{"formula": "SiHCl2 on EtCp-covered Ni/Si-terminated NiSi(111) (1.9 EtCp per nm²)", "case": "A = 1.54 nm²", "xc": "optB88-vdW//rev-vdW-DF2", "remark": "the same calculation in rev-vdW-DF2 missed its lab check on clean surfaces; the clean surface's cell may differ in width", "change in adsorbate binding energy from the clean surface (positive = weakened, negative = strengthened) [eV]": -0.18}
{"formula": "SiH4 on Si-terminated Mo3Si(110) with 17.7 preadsorbed Si atoms per nm²", "case": "A = 1.35 nm²", "xc": "optB88-vdW//rev-vdW-DF2", "remark": "the same calculation in rev-vdW-DF2 missed its lab check on clean surfaces; the search may have missed a lower arrangement of the layer; it binds differently on the clean surface", "change in adsorbate binding energy from the clean surface (positive = weakened, negative = strengthened) [eV]": 0.86}
{"formula": "RhH(PF3)4* on PF3-precovered Rh(111), 1.9 PF3 nm⁻²", "case": "A = 1.57 nm²", "xc": "optB88-vdW//rev-vdW-DF2", "remark": "the same calculation in rev-vdW-DF2 missed its lab check on clean surfaces; it binds differently on the clean surface", "change in adsorbate binding energy from the clean surface (positive = weakened, negative = strengthened) [eV]": -0.72}
{"formula": "SiH2I on CoSi(100) (Co/Si termination) precovered by N,N′-dimethylacetamidinate at 3.2 per nm²", "case": "1.56 nm² cell, Me-amd: N,N'-dimethylacetamidinate", "xc": "r2SCAN+rVV10//rev-vdW-DF2", "remark": "the same calculation in rev-vdW-DF2 missed its lab check on clean surfaces; the layer has a lower arrangement that the search missed; the slab's lower magnetic state isn't used; the clean surface's cell may differ in width", "change in adsorbate binding energy from the clean surface (positive = weakened, negative = strengthened) [eV]": 1.31}
{"formula": "Mo(CH2CHCHCH2)3 adsorbed on O-precovered Mo(110) with 11.4 O atoms per nm²", "case": "A = 1.75 nm²", "xc": "rev-vdW-DF2", "remark": "this method missed its lab check on clean surfaces; an adsorbed state may be short-lived; the layer has a lower arrangement that the search missed; it binds differently on the clean surface", "change in adsorbate binding energy from the clean surface (positive = weakened, negative = strengthened) [eV]": 4.62}
{"formula": "CH3 coadsorbed with a pre-existing acetylacetonate adlayer (2.5 acac per nm²) on an Al/Sc-terminated Al3Sc(111) slab", "case": "2.03 nm² cell, acac: acetylacetonate", "xc": "r2SCAN+rVV10//rev-vdW-DF2", "remark": "the same calculation in rev-vdW-DF2 missed its lab check on clean surfaces; the clean surface's cell may differ in width", "change in adsorbate binding energy from the clean surface (positive = weakened, negative = strengthened) [eV]": 0.26}
{"formula": "SiHCl3 adsorbed on the Si-terminated CoSi2(111) surface pre-covered by 5.4 Co nm⁻²", "case": "A = 1.12 nm²", "xc": "optB88-vdW//rev-vdW-DF2", "remark": "the same calculation in rev-vdW-DF2 missed its lab check on clean surfaces; it may split as it lands; it binds differently on the clean surface", "change in adsorbate binding energy from the clean surface (positive = weakened, negative = strengthened) [eV]": -0.52}
{"formula": "adsorbed Al(CH3)2 on the aluminum-terminated (100) surface of RuAl already bearing 11.2 CO per square nanometer", "case": "A = 1.07 nm²", "xc": "RPBE//rev-vdW-DF2", "remark": "the same calculation in rev-vdW-DF2 missed its lab check on clean surfaces; the layer rearranges into a higher form than its reference, and a lower one may exist; an adsorbed state may be short-lived; it binds differently on the clean surface", "change in adsorbate binding energy from the clean surface (positive = weakened, negative = strengthened) [eV]": 2.64}
{"formula": "Al(CH3CH(CH2)CH3)3 adsorbed on Al/Ni-terminated NiAl(110) precovered with 1.8 acac per nm²", "case": "1.64 nm² cell, acac: acetylacetonate", "xc": "r2SCAN+rVV10//rev-vdW-DF2", "remark": "the same calculation in rev-vdW-DF2 missed its lab check on clean surfaces; an adsorbed state may be short-lived", "change in adsorbate binding energy from the clean surface (positive = weakened, negative = strengthened) [eV]": 0.02}
{"formula": "SiHCl2 adsorbed on Si-terminated tetragonal MoSi2(112) precovered with 1.8 C6H6 per nm²", "case": "1.65 nm² cell", "xc": "optB88-vdW//rev-vdW-DF2", "remark": "the same calculation in rev-vdW-DF2 missed its lab check on clean surfaces; an adsorbed state may be short-lived; the clean surface's cell may differ in width", "change in adsorbate binding energy from the clean surface (positive = weakened, negative = strengthened) [eV]": 0.07}
{"formula": "atomic H adsorbed on Ir(111) precovered with 1.2 (Cp) per nm²", "case": "1.61 nm² cell", "xc": "rev-vdW-DF2", "remark": "this method missed its lab check on clean surfaces; the clean surface's cell may differ in width", "change in adsorbate binding energy from the clean surface (positive = weakened, negative = strengthened) [eV]": 0.03}
{"formula": "Ni(cyclo[CCHCHCHCH])(NO) adsorbed on Ni-terminated δ-Ni2Si(100) (axes b < a < c) precovered with 15.3 Si per nm²", "case": "A = 1.05 nm²", "xc": "r2SCAN+rVV10//rev-vdW-DF2", "remark": "the same calculation in rev-vdW-DF2 missed its lab check on clean surfaces; the surface itself rearranges; an adsorbed state may be short-lived; an adsorbate's ring lies on the surface, and has nearly left its metal; it binds differently on the clean surface", "change in adsorbate binding energy from the clean surface (positive = weakened, negative = strengthened) [eV]": -0.67}
{"formula": "CH3CHOH adsorbed on Ru(0001) precovered with 1.3 dmpd per nm²", "case": "1.59 nm² cell, dmpd: 2,4-dimethylpentadienyl", "xc": "rev-vdW-DF2", "remark": "this method missed its lab check on clean surfaces; the clean surface's cell may differ in width", "change in adsorbate binding energy from the clean surface (positive = weakened, negative = strengthened) [eV]": 0.13}
{"formula": "AlCl3 adsorbed on the Al-terminated Al3Ti(110) surface pre-covered by 15.0 F nm⁻²", "case": "A = 1.4 nm²", "xc": "RPBE//rev-vdW-DF2", "remark": "the same calculation in rev-vdW-DF2 missed its lab check on clean surfaces; the surface itself rearranges; the layer rearranges into a lower form than its reference; an adsorbed state may be short-lived; may include a further rebuilding of the surface; it binds differently on the clean surface", "change in adsorbate binding energy from the clean surface (positive = weakened, negative = strengthened) [eV]": 0.82}
{"formula": "SiH3SiH2 adsorbed on Si-terminated NbSi2(10-12) precovered with 7.8 CH3 per nm²", "case": "1.53 nm² cell", "xc": "r2SCAN+rVV10//rev-vdW-DF2", "remark": "the same calculation in rev-vdW-DF2 missed its lab check on clean surfaces; the surface itself rearranges; the layer rearranges into a higher form than its reference, and a lower one may exist; an adsorbed state may be short-lived; may include a further rebuilding of the surface; the clean surface was searched harder than the layer", "change in adsorbate binding energy from the clean surface (positive = weakened, negative = strengthened) [eV]": 1.16}
{"formula": "SiH3Cl adsorbed on the Si-terminated TaSi2(10-12) surface pre-covered by 7.9 Br nm⁻²", "case": "A = 1.53 nm²", "xc": "RPBE//rev-vdW-DF2", "remark": "the same calculation in rev-vdW-DF2 missed its lab check on clean surfaces; the surface itself rearranges; an adsorbed state may be short-lived; it may split as it lands; the layer has a lower arrangement that the search missed; may include a further rebuilding of the surface; it binds differently on the clean surface", "change in adsorbate binding energy from the clean surface (positive = weakened, negative = strengthened) [eV]": 0.30}